Calculated properties

| Formula | System | Functional | Remark | Result |
|---|---|---|---|---|
| unsupported (111) nanosheet comprising 5 cationic layers of orthorhombic Pca21-Hf₀.₅Zr₀.₅O₂ | [001] polar axis, Hf and Zr on alternating atomic planes, HCl adsorbed on both surfaces at 1 per 45 Å² each | LDA on r2SCAN+rVV10 geometries | not checked against measurements; sensitive to the arrangement of H | vacuum level at the polarization's positive face minus that at its negative face -1.45 eV |
| In substituting for one Al atom in the top layer of Al/Co-terminated CoAl(110) | - | rev-vdW-DF2 | - | height of In above the clean surface's top atoms 0.49 Å; displacement of In from the lattice site 0.49 Å; distance from In to the nearest Co 2.59 Å; distance from In to the nearest Al 2.90 Å; Bader charge of In 0.20 e; largest displacement of a host atom 0.05 Å |
| unsupported (101) nanosheet comprising 6 cationic layers of orthorhombic Pca21-HfO₂ | polar axis ∥ c, H₂O adsorbed on both sides (3 per side per 36 Å² cell), the positive side losing 1 H⁺ per cell to the negative side | r2SCAN on r2SCAN+rVV10 geometries | not checked against measurements; sensitive to the arrangement of H | vacuum level at the polarization's positive face minus that at its negative face -0.19 eV |
| amorphous oxide with a metal composition of In:Ga:Zn = 3:1:2 | O atom (bonded to 2 In and 2 Zn; 3.41 Å from the defect) at interstitial H (charge -1; as a hydroxyl; nearest metals Zn at 2.5 Å, Ga at 2.9 Å, In at 2.9 Å, Ga at 2.9 Å and In at 3.0 Å) | HSE06 on r2SCAN geometries | such values missed their lab check; a learned potential made the glass; it may ionize in a larger cell; metals trap two of the electrons, and in HSE06 such forms are almost never as stable as charge +1; the sign means little, as η is near 1 | quadrupole coupling C_Q of ¹⁷O 1.45 MHz |
| hexagonal La₂O₃ | interstitial H diffusion, path: the lowest for long-range travel within one plane, charge +1 | r²SCAN | a rival form or path lies close; not checked against measurements | migration volume (positive if pressure raises the barrier) -0.8 Å³; slope of the migration barrier with tensile biaxial strain in the (001) plane 127 meV/%; slope of the migration barrier with tensile strain under uniaxial stress along [100] (minimum over orientations) 15 meV/%; slope of the migration barrier with tensile strain under uniaxial stress along [100] (maximum over orientations) 43 meV/% |
| rs-AlN with 8.33 cation% Zn and 8.33 cation% Zr | zero stress, one Al₄₀Zn₄Zr₄N₄₈ special quasirandom structure (SQS) | HSE06 on r2SCAN+rVV10 geometries | the same calculation in r2SCAN+rVV10 missed its lab check | energy relative to the wurtzite phase 290.3 meV per formula unit |
| aqueous cleavage of the Si-O bond of Si-OH at a corner of the cube Si8O12, whose other corners bear H (a cluster model of SiO2) by HF with H3O⁺ | 1 M pre-complexed etchant, +3 explicit H2O, associative route | ωB97M-V/SMD//B3LYP-D4 | this method missed its lab check | electronic energy of the product complex relative to the separated reactants -52.8 kJ/mol |
| HfO₂ with the monoclinic P21/c structure and 12.5% cationic substitution by C | zero stress, one Hf₂₈C₄O₆₄ special quasirandom structure (SQS) | r²SCAN | - | mean static permittivity (at fixed strain) 16.3; lowest principal static permittivity (at fixed strain) 14.3; middle principal static permittivity (at fixed strain) 16.4; highest principal static permittivity (at fixed strain) 18.1 |